- IrCu3 (R-3m, no. 166): r2SCAN formation energy 0.06 eV per atom
- Ba3IrO6 (C2/m, no. 12): r2SCAN formation energy -2.23 eV per atom
- Ac2PuO6 (Pnnm): r2SCAN formation energy -3.26 eV per atom
- CuV6O15 (P1, no. 1): r2SCAN+U formation energy -2.20 eV per atom
- MoCoP (Pnma, no. 62): r2SCAN formation energy -0.56 eV per atom
- MgCrF6 (R-3, no. 148): r2SCAN+U formation energy -3.11 eV per atom
- Co4GaGe3 (R3, no. 146): r2SCAN formation energy -0.09 eV per atom
- MnOs (P-6m2, no. 187): r2SCAN formation energy 0.01 eV per atom